At the r2SCAN+U+rVV10 level, MnTeCl6 (C2/m) shows a mean Bader atomic volume of manganese of 11.5 Å³, a mean Bader atomic volume of tellurium of 17.4 Å³ and a mean Bader atomic volume of chlorine of 31.3 Å³.
According to DFT (r2SCAN), LiZr2Cd5 (I4/mmm) has a mean Bader atomic volume of lithium of 3.8 Å³, a mean Bader atomic volume of zirconium of 18.5 Å³ and a mean Bader atomic volume of cadmium of 24.5 Å³.
At the r2SCAN+rVV10 level, KCeAgTe4 (Pmmn) shows a mean Bader atomic volume of potassium of 21.1 Å³, a mean Bader atomic volume of silver of 21.3 Å³, a mean Bader atomic volume of cerium of 21.6 Å³ and a mean Bader atomic volume of tellurium of 37.5 Å³.
According to DFT (r2SCAN), YScPt4Ga2 (P-6m2) has a mean Bader atomic volume of yttrium of 14.1 Å³, a mean Bader atomic volume of scandium of 10.5 Å³, a mean Bader atomic volume of platinum of 22.7 Å³ and a mean Bader atomic volume of gallium of 13.7 Å³.
At the DFT (r2SCAN) level, MgPt9In2 (P4/mmm) shows a mean Bader atomic volume of magnesium of 4.9 Å³, a mean Bader atomic volume of platinum of 17.7 Å³ and a mean Bader atomic volume of indium of 12.7 Å³.
According to DFT (r2SCAN), Rh2ZnSn4 (R-3m) has a mean Bader atomic volume of rhodium of 20.5 Å³, a mean Bader atomic volume of zinc of 16.1 Å³ and a mean Bader atomic volume of tin of 22.2 Å³.
According to r2SCAN+rVV10, Ba2BiAlS5 (Pnma) has a mean Bader atomic volume of barium of 26.7 Å³, a mean Bader atomic volume of bismuth of 23.7 Å³, a mean Bader atomic volume of aluminum of 4.9 Å³ and a mean Bader atomic volume of sulfur of 31.8 Å³.
According to r2SCAN+rVV10, half-Heusler YbPdBi has a mean Bader atomic volume of ytterbium of 16.8 Å³, a mean Bader atomic volume of palladium of 23.7 Å³ and a mean Bader atomic volume of bismuth of 33.4 Å³.
According to DFT (r2SCAN), CaLaRh4Sn2 (P-6m2) has a mean Bader atomic volume of calcium of 13.4 Å³, a mean Bader atomic volume of lanthanum of 20.9 Å³, a mean Bader atomic volume of rhodium of 21.6 Å³ and a mean Bader atomic volume of tin of 21.8 Å³.
According to DFT (r2SCAN), ScPt2Al2 (P21/m) has a mean Bader atomic volume of scandium of 10.9 Å³, a mean Bader atomic volume of platinum of 30.6 Å³ and a mean Bader atomic volume of aluminum of 7.1 Å³.
At the DFT (r2SCAN) level, TiPt3Ga (C2/c) shows a mean Bader atomic volume of titanium of 8.9 Å³, a mean Bader atomic volume of platinum of 18.3 Å³ and a mean Bader atomic volume of gallium of 11.3 Å³.
At the DFT (r2SCAN) level, ScMgGa2 (Cmcm) shows a mean Bader atomic volume of scandium of 12.8 Å³, a mean Bader atomic volume of magnesium of 7.1 Å³ and a mean Bader atomic volume of gallium of 28.9 Å³.
According to r2SCAN+rVV10, K2CuGeBr5 (Cmc21) has a mean Bader atomic volume of potassium of 20.8 Å³, a mean Bader atomic volume of copper of 16.7 Å³, a mean Bader atomic volume of germanium of 18.1 Å³ and a mean Bader atomic volume of bromine of 36.1 Å³.
According to r2SCAN+U, AgCoPuCl6 (P-31c) has a mean Bader atomic volume of silver of 20.3 Å³, a mean Bader atomic volume of cobalt of 10.7 Å³, a mean Bader atomic volume of plutonium of 20.6 Å³ and a mean Bader atomic volume of chlorine of 29.2 Å³.
According to r2SCAN+rVV10, C6H8Cl2N2Pt (P2/c) has a mean Bader atomic volume of nitrogen of 11.0 Å³, a mean Bader atomic volume of hydrogen of 5.2 Å³, a mean Bader atomic volume of platinum of 19.0 Å³, a mean Bader atomic volume of carbon of 10.6 Å³ and a mean Bader atomic volume of chlorine of 30.8 Å³.
According to DFT (r2SCAN), chalcopyrite Ga0.5Al0.5As has a mean Bader atomic volume of gallium of 16.5 Å³, a mean Bader atomic volume of aluminum of 7.4 Å³ and a mean Bader atomic volume of arsenic of 33.7 Å³.